First-principles data

With RPBE on rescaled r2SCAN geometries, we obtain for a C_i center in Mo (Im-3m) (p(CH4) = p(H2) = 1 bar, assuming no compound formation) (remark: the same calculation in r2SCAN missed its lab check on heats of solution) a log10 of the solubility in C atoms per host atom (100 °C) of -25.8, a log10 of the solubility in C atoms per host atom (400 °C) of -11.8 and a log10 of the solubility in C atoms per host atom (800 °C) of -5.1. With RPBE + defect scattering theory, we obtain for a Ca_Ir center in Ir (Fm-3m) (remark: spin-orbit coupling would change it) a residual resistivity in the dilute limit of 3.93 μΩ cm per at.%. With r2SCAN+rVV10, we obtain for a surface O atom (bonded to Si, and to Si of the adsorbate; 0.1 Å above the adsorbate-free surface's top heavy atom) beside the adsorbed product of the step O-H* + Si2H6 → O-SiH3* + SiH4 on α-cristobalite SiO2(101) with 4.9 single silanols per nm² (coverage 0.61 per nm²) (remark: the product may have lower forms) a bond length O-Si of 1.60 Å and a bond length O-Si (to the adsorbate) of 1.63 Å. With DFT-r2SCAN, we obtain for a Ga atom (bonded to 4 O; 3.66 Å from the defect) at interstitial H (charge -1; as a hydroxyl; nearest metals Ga at 2.4 Å, Ga at 2.7 Å, Ga at 3.6 Å, Ga at 3.7 Å and Ga at 3.7 Å) in amorphous Ga2O3 (remark: not checked against measurements; a learned potential made the glass; metals trap two of the electrons, and in HSE06 such forms are almost never as stable as charge +1; without the cell's charged background, about 0.2 eV higher per unit of positive charge; with the core hole its sign may differ) an initial-state Ga 1s binding-energy shift (relative to its element's mean in the defect-free film) of 0.10 eV and an initial-state Ga 1s binding-energy shift (relative to the same atom without the defect) of 0.04 eV. With DFT-r2SCAN, we obtain for a Zn atom (bonded to 4 O; 3.71 Å from the defect) at an O vacancy holding two H (charge +2; as one H on metal and a hydroxyl; the missing O was bonded to 3 In and 1 Ga; nearest metals In at 2.1 Å, In at 2.2 Å, Ga at 2.3 Å, In at 2.4 Å and Ga at 3.4 Å) in InGaZnO4 in the amorphous phase (remark: not checked against measurements; a learned potential made the glass; without the cell's charged background, about 0.2 eV higher per unit of positive charge; with the core hole its sign may differ) an initial-state Zn 1s binding-energy shift (relative to its element's mean in the defect-free film) of -0.07 eV and an initial-state Zn 1s binding-energy shift (relative to the same atom without the defect) of 0.08 eV. With r2SCAN-D4//ωB97X-D3(BJ), we obtain for the gas-phase ion-pair formation e⁻ + HfCl3(NHtBu) → HfCl3⁻ + NHtBu⁺ (rearranged) + e⁻ (remark: not checked against measurements) a thermochemical threshold energy at 0 K of 8.29 eV. Calculations on pseudomorphic V on monolayer h-BN with DFT-PBEsol (remark: the same calculation in r2SCAN+rVV10 missed its lab check on wetting; the program warned about an electronic state) yield a binding energy per atom of the first monolayer against free atoms (positive if bound) of 4.69 eV. Calculations on the reaction O-H* + Hf(MeCp)2Me(OMe) → O-Hf(MeCp)2(OMe)* + CH4 (Hf(MeCp)2Me(OMe) = methoxo(methyl)bis(methylcyclopentadienyl)hafnium) at a full inhibitor layer of bis(dimethylamino)dimethylsilane (bound by SiMe2(NMe2)2 + H* → SiC4H12N* + C2H7N; 1.7 per nm²) on amorphous HfO2 with 6.7×10¹⁴ OH/cm² (1.19 nm² supercell) with r2SCAN+rVV10 (remark: a surface atom is drawn up, over an unknown barrier; an unconfirmed saddle; one patch of a glass that a learned potential made) yield a Bader charge of the reacting O atom at the transition state of -1.30 e, a Bader charge of the reacting H atom at the transition state of 0.46 e, a Bader charge of the reacting Hf atom at the transition state of 2.37 e and a Bader charge of the reacting C atom at the transition state of -0.46 e. With r2SCAN-D4//ωB97X-D3(BJ), we obtain for the gas-phase dissociative ionization e⁻ + GeF(dmamp) → Ge(dmamp) + F⁺ + 2 e⁻ (dmamp: 1-dimethylamino-2-methyl-2-propoxo) (remark: not checked against measurements) a thermochemical threshold energy at 0 K of 23.22 eV. With transition-state theory with Eckart tunneling on PBE0-D3(BJ)//ωB97X-D3(BJ), we obtain for the gas-phase abstraction TiF4 + SiH3 → TiF3 + SiH3F (remark: not checked against measurements) a log10 of the rate constant in cm³ molecule⁻¹ s⁻¹ (100 °C, high-pressure limit) of -15.9, a log10 of the rate constant in cm³ molecule⁻¹ s⁻¹ (200 °C, high-pressure limit) of -15.2, a log10 of the rate constant in cm³ molecule⁻¹ s⁻¹ (300 °C, high-pressure limit) of -14.6 and a log10 of the rate constant in cm³ molecule⁻¹ s⁻¹ (400 °C, high-pressure limit) of -14.3. Calculations on the reaction N-H* + Ru(EtCp)2 → N-Ru(EtCp)* + EtCpH (Ru(EtCp)2 = bis(ethylcyclopentadienyl)ruthenium) at a full inhibitor layer of hexafluoroacetylacetone (enol) (bound by Hhfac + NH2* → C5HO2F6* + NH3; 1.7 per nm²), less one molecule per cell, on a-Si3N4 with 4.3 NH2/nm² and 4.3 NH/nm² (1.16 nm² supercell) with HSE06-D3(BJ)//r2SCAN+rVV10 (remark: not checked against measurements; its edge-sharing tetrahedra may be unusually reactive; one patch of a glass that a learned potential made; the slab has a lower form) yield a transition-state energy (relative to the separated reactants) of 1.56 eV, an activation barrier (from the adsorbed state) of 2.84 eV, a shift of the transition-state energy by the inhibitor (inhibited less uninhibited surface, each at its best site) of -0.11 eV, a reaction energy (from the separated reactants to the adsorbed products) of 0.68 eV and a reaction energy (from the separated reactants to the separated products) of 1.76 eV. Calculations on a freestanding Hf0.5Zr0.5O2 membrane with (011) faces and 8 cation layers, derived from the polar oIII polymorph (Pca2_1) (2 F in place of one O at a substitution density of 1 per 37 Å² on each surface, polar axis [001], Hf and Zr occupying alternate planes, face polarity assigned from the original cut) with LDA on r2SCAN+rVV10 geometries (remark: not checked against measurements) yield an energy of the crystal that it was cut from relative to the bulk monoclinic (P21/c) phase of 43.3 meV per cation. With scalar-relativistic LDA, we obtain for an isolated Zr⁰–Re⁰ atom pair (state: lowest found, energy reference: free atoms) (remark: not checked against measurements; lacks spin-orbit coupling, which matters here) an interaction energy (1.8 Å apart) of -4.464 eV and an interaction energy (2 Å apart) of -6.362 eV. Calculations on the reaction Si-H* + B2H6 → Si-B2H5* + H2 (ligand exchange on a hydrogen-ended surface) on 2×1-reconstructed Si(100) with each dimer atom terminated by one H (1.18 nm² surface cell) with RPBE//r2SCAN+rVV10 (remark: not checked against measurements) yield an adsorption energy before reaction (negative if bound) of 0.18 eV. With r2SCAN+rVV10, we obtain for the reaction MoCl5 → MoCl4* + Cl* at a full inhibitor layer of 3-hexyne (bound by hexyne → C6H9* + ½ H2; 3.2 per nm²), less one molecule per cell, on bare Ru(0001) (1.57 nm² cell) (remark: not checked against measurements; an unconfirmed saddle) a transition-state energy (relative to the separated reactants) of -2.25 eV, an activation barrier (from the adsorbed state) of 0.53 eV and a shift of the transition-state energy by the inhibitor (inhibited less uninhibited surface, each at its best site) of 3.57 eV. Calculations on CH2NH adsorbed on Si-terminated tetragonal MoSi2(112) with detailed balance with unit sticking on r2SCAN+rVV10//rev-vdW-DF2 (remark: the same calculation in rev-vdW-DF2 missed its lab check on binding energies) yield a log10 of the desorption rate constant in s⁻¹ (200 °C) of -2.7, a log10 of the desorption rate constant in s⁻¹ (300 °C) of 0.8 and a log10 of the desorption rate constant in s⁻¹ (400 °C) of 3.2. Calculations on wurtzite Ga0.75Sc0.25N with Gd on 2.08% of the cation sites (stress-free, one quasi-random Ga35Sc12GdN48 cell, lowest unconstrained path found for polarization reversal in 48 formula units) with r2SCAN+rVV10 (remark: not checked against measurements) yield a switching barrier of 93.6 meV per formula unit. Calculations on AlEt3 adsorbed on bare W(110) (coverage 0.88 per nm², reacted: split into AlC2H5 (on W) and 2 × C2H5 (on W), 2 Al-C bonds opened) with vdW-DF2 (remark: the same calculation in r2SCAN+rVV10 missed its lab check; counts from the monomer, though the vapour can be largely dimers; other products may be lower) yield a reactive adsorption energy from the gas (negative if exothermic) of -1.53 eV. With PBEsol on rescaled r2SCAN geometries, we obtain for an extra O atom in amorphous Ta75Si25 (mean over cells, without zero-point energy) (remark: not checked against measurements; the glass itself settled at a site, which makes this unsure; a learned potential made the glass) a solution energy at the most stable site (per atom, from triplet O2 gas) of -4.03 eV. Calculations on one Cu atom on free-standing graphene with a four-atom hole (one C and its three neighbours) whose 6 rim atoms each carry one H with HSE06+rVV10 on r2SCAN+rVV10 geometries (remark: not checked against measurements) yield a barrier to pass through the sheet from where it lands of 1.00 eV. Calculations on the process e⁻ + AlCl(NH2)2 → AlCl(NH2) + NH2⁻ (dissociative attachment, gas phase) with B2GP-PLYP-D3(BJ)//ωB97X-D3(BJ) (remark: not checked against measurements) yield a thermochemical threshold energy at 0 K of 3.89 eV. With ωB97M-V/C-PCM//B3LYP-D4, we obtain for the aqueous cleavage of the Sn-O bond of Sn(CH3)(OH)2-OSn(OH)2CH3 (a cluster model of a tin-oxo resist) by HF with H3O⁺ (pathway via initial coordination of the entering group to the metal, an alternative to the lowest one located, 3 additional explicit waters, preassembled etchant at 1 mol/L) (remark: this method missed its lab check; the metal has fewer neighbors than in many solids, so may react far more easily than its film; the metal may hold too few waters; ωB97M-V's barriers on metals are below measured ones; forms with a further bridge, which can be much lower, were left out) a Gibbs energy barrier at 25 °C (largest rise from the reactants or any minimum reached first) of 67.4 kJ/mol. With PBEsol on r2SCAN geometries, we obtain for K interstitial in a-Si4O5N2 (Fermi energy at midgap) (remark: not checked against measurements; a learned potential made the glass) a most stable charge state of 1 e. Calculations on a Ge_Ti center in anatase TiO2 with r2SCAN with HSE06 band edges + a polaron self-interaction correction (remark: a charge may not be stable; the host's gap is unsure; the carriers probably lie mostly on the host's atoms) yield a transition level above valence band (+1/0) of 0.54 eV and a transition level below conduction band (+1/0) of 3.10 eV.